Formula & Symmetry & System & Theory & Result \\
\hline
CoRhScSi₂ & I-4m2 & neutral rhodium antisite on the cobalt site, calculated in a cell of 25 atoms & optB88-vdW & electronic density of states near the Fermi level (within about 0.4 eV) 0.490 states/eV per atom \\
Al₃Cu₂Sr & Cmcm & - & optB88-vdW & electronic density of states near the Fermi level (within about 0.4 eV) 0.247 states/eV per atom \\
Ta2Zn3Al3 & Pmmm & In substituting for Zn (next to 4 Al, 4 Ta and 4 Zn), 1 in 12 & HSE06 hybrid DFT & electronic density of states near the Fermi level (within about 0.4 eV) 0.277 states/eV per atom \\
Sn₂CuPd₉ & P4/mmm & silver substituting for palladium (site 1 of 4), 1/18 substitution & r2SCAN meta-GGA & electronic density of states near the Fermi level (within about 0.4 eV) 0.683 states/eV per atom \\
Nb₂TiPtS₈ & P3m1 & neutral oxygen interstitial, calculated in a cell of 36 atoms & rVV10 & electronic density of states near the Fermi level (within about 0.4 eV) 0.391 states/eV per atom \\
SnCu₃ & P6₃/mmc & antimony substituting for copper, 1/18 substitution & DFT (PBEsol) & electronic density of states near the Fermi level (within about 0.4 eV) 0.285 states/eV per atom \\
BiNbZr₆ & Amm2 & - & r2SCAN meta-GGA & electronic density of states near the Fermi level (within about 0.4 eV) 1.106 states/eV per atom; G_VRH 25.53 GPa; polycrystalline Young's modulus (Hill) 70.48 GPa; ν (Hill average) 0.381; longitudinal wave speed c_L in a polycrystal 4.125 km/s; aggregate shear-wave velocity V_S 1.812 km/s \\
In₂CuCo & P6/mmm & neutral copper antisite on the indium site (next to 6 Co), calculated in a cell of 36 atoms & r²SCAN+rVV10 & electronic density of states near the Fermi level (within about 0.4 eV) 0.346 states/eV per atom; spin polarization near the Fermi level -22.60 %; largest atomic spin magnetic moment 1.724 μ_B \\